Simulation summary

Crystal  Symmetry  Theory  Result  experimental value
stannite-type Cu₂CdSiTe₄  -  HSE  computed least direct gap 1.32 eV; computed band gap with spin-orbit coupling 1.10 eV; density 5.72 g/cm³; energy above competing phases -12 meV/atom  density 5.8811 g/cm³ (tetragonal, calculated from X-ray cell)
Ag2O3  Fdd2  r2SCANh  computed least direct gap 1.73 eV; density 7.05 g/cm³; energy above competing phases 163 meV/atom  density 7.084 g/cm³
SrHgHf₇O₁₆  #146  PBE0  computed least direct gap 4.51 eV; density 9.58 g/cm³; energy above competing phases 41 meV/atom  -
BaCdO₂  #62  HSE  computed least direct gap 2.36 eV; computed band gap with spin-orbit coupling 2.25 eV  -
GaSnSbO₆  #102  HSE  computed least direct gap 3.03 eV; computed band gap with spin-orbit coupling 3.04 eV  -
Rb4OI2  I4/mmm  HSE  computed least direct gap 2.02 eV  -
Pb₂CdTeO₆  #14  HSE  computed least direct gap 3.51 eV  -
Ge₂Te₃  #15  HSE  computed least direct gap 1.34 eV  -